Computed values

formula, system, method, remark, Br-Br distance at the transition state (a bond that the reaction breaks) [Å]
bare rutile SnO2(110), "etch step Br2(g) → Br (on 1 O) + Br (on 1 Sn) (Br2 breaking its Br-Br bond), 1.29 nm² cell", r2SCAN+rVV10, "may be too low, as electrons may enter the slab's coarsely sampled conduction band; sensitive to the slab's thickness", 3.05